First-principles data

* ordered Ba0.5Sr0.5Bi5 (space group C2/m), +6.75% shear strain between [010] and [100]: GGA-PBEsol density of states within about 0.4 eV of the Fermi level 0.521 states/eV per atom, shear stress 0.745 GPa
* Sc-Pd-Au compound ScPdAu (space group I4mm): GGA-PBEsol volume 17.1 Å³/atom
* Sr-Ag-In compound SrAgIn (space group Imm2), -1.5% biaxial strain in the (001) plane: r2SCAN+rVV10 density of states within about 0.2 eV of the Fermi level 0.552 states/eV per atom, energy relative to the unstrained cell 2.919 meV/atom, mean in-plane stress, positive in tension -1.096 GPa
* V-Cu compound VCu2 (space group Cmcm): r²SCAN lowest optical phonon at the zone centre (negative if imaginary) 75.40 cm⁻¹
* Al3 As1 Sb2 (space group P-3m1): GGA-PBEsol elastic constant C33 111.7 GPa, elastic constant C44 39.56 GPa, Poisson's ratio (Hill average) 0.334, longitudinal speed of sound in a polycrystal 4.619 km/s, transverse speed of sound in a polycrystal 2.308 km/s, elastic Debye temperature 277.7 K
* Cd3ZnO4 (space group P-43m): PBEsol+D3(BJ) volume 14.6 Å³/atom
* yttrium indium zirconium telluride Y3In3ZrTe8 (space group R-3m): PET-OMAD-S (machine-learned potential) elastic constant C44 27.84 GPa, Poisson's ratio (Hill average) 0.182, longitudinal speed of sound in a polycrystal 3.110 km/s, transverse speed of sound in a polycrystal 1.938 km/s, elastic Debye temperature 198.9 K
* strontium copper germanide SrCuGe2 (space group R-3m): BEEF-vdW density of states within about 0.2 eV of the Fermi level 0.344 states/eV per atom, mean Fermi velocity 7.087 10⁵ m/s